Within r²SCAN+rVV10, La6AsSe3S2 [C2/m] is found to have a shear modulus of 41.0 GPa, an E-modulus of 105 GPa, a Poisson's coefficient ν of 0.28, a theoretical density of 6.11 g/cm^3, a bulk modulus (K) of 78.1 GPa and an elastic anisotropy index Aᵁ of 2.2.
Ta3VRu2 [Cmmm] was studied in r²SCAN, where its shear modulus equals 96.1 GPa, its E-modulus equals 256 GPa, its Poisson's coefficient ν equals 0.33, its theoretical density equals 14.2 g/cm^3, its bulk modulus (K) equals 254 GPa and its elastic anisotropy index Aᵁ equals 0.28.
Rh3In2Ga [Cmmm] was studied in r²SCAN, where its shear modulus equals 65.5 GPa, its E-modulus equals 175 GPa, its Poisson's coefficient ν equals 0.34, its theoretical density equals 10.9 g/cm^3, its bulk modulus (K) equals 180 GPa and its elastic anisotropy index Aᵁ equals 0.88.
Sc3AuAl2 [P4/mmm] was studied in r²SCAN, where its shear modulus equals 40.1 GPa, its E-modulus equals 105 GPa, its Poisson's coefficient ν equals 0.31, its theoretical density equals 5.52 g/cm^3, its bulk modulus (K) equals 90.6 GPa and its elastic anisotropy index Aᵁ equals 3.4.